DFT-LDA gives a sheet of TiReS4 an E_vac − EF of 6.1 eV.
vdW-DF2 gives a sheet of WSeTe (uniaxial strain εxx = +6%, x ∥ shortest lattice vector) an E_vac − EF of 5.3 eV.
GGA-PBE gives a sheet of HfZrBi2Br2 an E_vac − EF of 4.3 eV.
rev-vdW-DF2 predicts that a sheet of GeSb2Se4 (strained +0.8% along both in-plane axes) (remark: doubtful) has an E_vac − EF of 5.1 eV.
GGA-PBEsol predicts that a sheet of TiVO4 (strained -0.8% along both in-plane axes) has an E_vac − EF of 6.2 eV.
SCAN predicts that a sheet of Ti2GeO2 (on the lattice of V2GeO2) has an E_vac − EF of 5.5 eV.
GGA-PBE predicts that a sheet of TiTe2 has an E_vac − EF of 4.9 eV.
HSE predicts that a sheet of ZrSnTe4 (remark: doubtful: this k-mesh is coarse for a metal) has an E_vac − EF of 5.4 eV.
PW91 predicts that a sheet of Ge2Se3S (remark: doubtful) has an E_vac − EF of 5.8 eV.
DFT-LDA predicts that a sheet of ReMoO6 (remark: doubtful) has an E_vac − EF of 6.4 eV.
revPBE predicts that a sheet of HfZrNbSe6 has an E_vac − EF of 5.0 eV.
HSE predicts that a sheet of Au2Te2S (remark: doubtful: this k-mesh is coarse for a metal) has an E_vac − EF of 5.2 eV.
GGA-PBE predicts that a sheet of VSeTe (remark: doubtful) has an E_vac − EF of 4.9 eV.
r²SCAN predicts that a sheet of VSnSe4 (uniaxial strain of +1% in the sheet plane, transverse to the shortest primitive vector) has an E_vac − EF of 5.8 eV.
GGA-PBE gives a sheet of CrFeBr4 (remark: not the ground state) an E_vac − EF of 4.5 eV.
GGA-PBE gives a sheet of TiZrPTe2 (+4.8% in-plane uniaxial strain perpendicular to the shortest lattice vector, other dimensions fixed) an E_vac − EF of 5.1 eV.